| Formula | Symmetry | System | experiment | Theory | Remark | Result |
|---|---|---|---|---|---|---|
| DyNaO2 | C2/c | - | - | r²SCAN | - | density 6.66 g/cm³; energy above competing phases -122 meV/atom |
| W7Ta (310) | Im-3m | - | - | r²SCAN | - | surface energy 4.01 J/m² |
| CoY2BaO5 | Pnma | - | - | r2SCAN+U | - | largest atomic moment 2.50 μB; magnetisation 0.00 T; lead of parallel spins over the best other order -1 meV per magnetic atom |
| Ca2PF | Pmmn | temperature: 300, grain: 20 | - | Boltzmann equation in PET-MAD, on a structure that the potential relaxed and DFT didn't | - | mean lattice thermal conductivity in grains of 20 nm at 300 K by the Boltzmann equation in a learned potential 3.11 W/(m K) |
| titanite-type AlCaSiO4F | - | - | - | r2SCANh | without LO-TO splitting | top optical phonon 992 cm⁻¹ |
| aluminum arsenide | - | - | thermal conductivity = 0.8 W/(cm K) (zincblende) | Boltzmann equation in r2SCAN | - | share of the lattice thermal conductivity that is tunnelling between modes at 300 K by the Boltzmann equation in r2SCAN 0.32 %; ratio of the best direction's lattice thermal conductivity to the worst's at 300 K by the Boltzmann equation in r2SCAN 1.00; lattice thermal conductivity in its worst direction at 300 K by the Boltzmann equation in r2SCAN 101.82 W/(m K); mean width of the phonons, as a share of their frequency, at 300 K by the Boltzmann equation in r2SCAN 0.28 %; mean lattice thermal conductivity at 300 K by the Boltzmann equation in r2SCAN 101.82 W/(m K); mean lattice thermal conductivity in r2SCAN at 300 K in grains of 20 nm 9.43 W/(m K) |
| monoclinic YAM | - | - | density = 4.497 g/cm³ (ceramic, 99.5% dense, spark plasma sintered at 1800 C, Archimedes) | r²SCAN | - | density 4.51 g/cm³; energy above competing phases 20 meV/atom; cohesive energy 6.98 eV/atom |
| wurtz-stannite GaCd2AgS4 | - | - | - | HSE06 | - | net moment 0.00 μB per atom |
| BaCuCdF7 | P21/c | - | - | r2SCAN+U | without scattering by spins | lattice thermal conductivity along a at 300 K by the Boltzmann equation in r2SCAN+U 1.04 W/(m K); lattice thermal conductivity along b at 300 K by the Boltzmann equation in r2SCAN+U 1.17 W/(m K); lattice thermal conductivity along c at 300 K by the Boltzmann equation in r2SCAN+U 1.07 W/(m K); lattice thermal conductivity in its best direction at 300 K by the Boltzmann equation in r2SCAN+U 1.17 W/(m K); mean lattice thermal conductivity with one isotope of each element at 300 K by the Boltzmann equation in r2SCAN+U 1.09 W/(m K) |
| IrBa3 (21-31) | P63/mcm | - | - | r²SCAN | - | surface energy 0.33 J/m² |
| Mg2ZnO3 | Immm | carriers: electrons | - | a thermal average over PBEsol's bands (fitted to HSE06's) | - | electrons' conductivity mass on HSE06's bands 0.331 mₑ |
| GaTb3Te2 | Immm | - | - | Boltzmann equation in the hybrid HSE06 | without scattering by electrons; metallic, and in good metals electrons carry most of the heat; the lattice part leaves out scattering by electrons, so may be too high | ratio of the best direction's lattice thermal conductivity to the worst's at 300 K by the Boltzmann equation in HSE06 1.24; lattice thermal conductivity in HSE06 at 300 K in the worst direction 9.90 W/(m K); mean lattice thermal conductivity at 300 K by the Boltzmann equation in HSE06 10.92 W/(m K) |